Crystal	Symmetry	System	Method	Remark	E_surf [J/m2]
Sc5SiS5	C2/m	(100) surface, 11.0 Å film	BEEF-vdW	doubtful: it includes the strain energy of another functional's geometry	1.43
orthorhombic Ba2PN3(110)	Cmcm	t_film = 10.9 Å	PET-OMat-S (machine-learned potential)	-	0.59
orthorhombic GaZnBa(010)	Pnma	t_film = 9.7 Å	HSE	doubtful: it includes the strain energy of another functional's geometry	0.46
tetragonal RhWNb6(100)	I4/mmm	t_film = 4.6 Å	PET-OMAD-S (machine-learned potential)	-	2.28
tetragonal NiRuCaSi2(100)	I-4m2	t_film = 7.9 Å	MACE-MPA-0 (machine-learned potential)	-	1.48
MnCoPtAl	F-43m	(110) surface, 8.4 Å film	LDA (VWN)	doubtful: it includes the strain energy of another functional's geometry	2.33
hexagonal AlRuTi4N2(11-20)	P-6m2	t_film = 5.9 Å	GGA-PBEsol	-	2.54
monoclinic Hf2Te(100)	C2/m	t_film = 15.1 Å	PET-OMAD-S (machine-learned potential)	-	0.84
monoclinic Ag5F6(010)	C2/m	t_film = 14.6 Å	HISS	doubtful: it includes the strain energy of another functional's geometry	0.54
MgYPt2Si2	P-3m1	(11-20) surface, 8.4 Å film	r²SCAN	-	1.49
hexagonal TaYN2(11-20)	P6_3/mmc	t_film = 4.7 Å	r²SCAN	-	2.35
FeSb2O6	P42/mnm	(100) surface, 9.4 Å film	N12	doubtful: it includes the strain energy of another functional's geometry	1.07
monoclinic Sn3InLa3(100)	C2/m	t_film = 11.4 Å	vdW-DF-cx	doubtful: it includes the strain energy of another functional's geometry	0.94
Pt3Cu4	R3m	(11-20) surface, 4.0 Å film	PET-OMat-S (machine-learned potential)	-	1.86
MgHN	Ama2	(110) surface, 7.0 Å film	WC	doubtful: it includes the strain energy of another functional's geometry	1.05
ScRh4	I4/m	(110) surface, 12.9 Å film	SCAN+rVV10	doubtful: it includes the strain energy of another functional's geometry	2.99
tetragonal Al3Fe4Mn(110)	P4/mmm	t_film = 4.0 Å	PET-OMat-S (machine-learned potential)	-	1.89
tetragonal MoTi4N4(100)	I4/m	t_film = 13.2 Å	HSE	doubtful: it includes the strain energy of another functional's geometry	2.44
rhombohedral Sn4SbP2(10-11)	R-3m	t_film = 10.5 Å	GGA-PBEsol	-	0.53
rhombohedral NbHf2TiC4(11-20)	R3m	t_film = 6.4 Å	PET-OMAD-S (machine-learned potential)	-	3.56
Sc5As4Se	I4/m	(110) surface, 12.1 Å film	LDA	doubtful: it includes the strain energy of another functional's geometry	1.37
tetragonal RuTaHf2(110)	P4/mmm	t_film = 9.1 Å	GGA-PBEsol	-	2.18
Ca2Au2AsSb	P3m1	(11-20) surface, 9.0 Å film	SevenNet-0 (machine-learned potential)	doubtful	0.39
tetragonal ordered InAs0.2Sb0.8(100)	I-4	t_film = 10.2 Å	MACE-MPA-0+D3(BJ) (machine-learned potential)	doubtful: the cells may differ in a second way, such as a distortion that only some of them made, so their differences needn't come from the stated change	0.64
tetragonal Zn3LaSi(100)	I4mm	t_film = 6.2 Å	r²SCAN	-	1.25
Mg4Ir2GeSi	P-6m2	(11-20) surface, 6.3 Å film	r²SCAN	-	1.36
tetragonal PdCo4Sc5(110)	P4/mmm	t_film = 4.3 Å	vdW-DF2	doubtful: it includes the strain energy of another functional's geometry	1.44
tetragonal Al3ZnBa(100)	I-4m2	t_film = 8.9 Å	MACE-MPA-0 (machine-learned potential)	-	0.72
hexagonal AlZr6As2(10-10)	P-62m	t_film = 19.0 Å	HSE	doubtful: it includes the strain energy of another functional's geometry	1.79
ScZrS	P4/nmm	(100) surface, 7.2 Å film	HSE	doubtful: it includes the strain energy of another functional's geometry	1.46
orthorhombic Pt3Nb2(001)	Immm	t_film = 21.2 Å	r2SCAN+SOC	doubtful: it includes the strain energy of another functional's geometry	2.58
Y3ScIr4	P4/mmm	(110) surface, 4.6 Å film	GGA-PBEsol	-	1.46